DFT results

r²SCAN gives ScTi2B6 in P6/mmm a thermal pressure coefficient at 300 K (r2SCAN) of 3.61 MPa/K.
r²SCAN predicts that chalcopyrite LiInS2 has a thermal pressure coefficient at 300 K (r2SCAN) of 1.19 MPa/K and a lowest axial thermal expansion coefficient α_min at 300 K from r²SCAN of 2.3 ppm/°C.
r²SCAN predicts that LiZnSb in F-43m has a thermal pressure coefficient at 300 K (r2SCAN) of 2.48 MPa/K and an absolute value of the r²SCAN mean coefficient of linear thermal expansion (CLTE) at 300 K of 18.0 ppm/°C.
r²SCAN predicts that SrS2 in C2/c has a thermal pressure coefficient at 300 K (r2SCAN) of 2.06 MPa/K and a (∂T/∂P)_S at 300 K (r2SCAN) of 9.7 K/GPa.
r²SCAN predicts that half-Heusler HfIrSb in F-43m has a thermal pressure coefficient at 300 K (r2SCAN) of 3.19 MPa/K and an absolute value of the r²SCAN mean coefficient of linear thermal expansion (CLTE) at 300 K of 6.3 ppm/°C.
r²SCAN predicts that SrBiO2I in Cmcm has a thermal pressure coefficient at 300 K (r2SCAN) of 1.94 MPa/K and a (∂T/∂P)_S at 300 K (r2SCAN) of 10.1 K/GPa.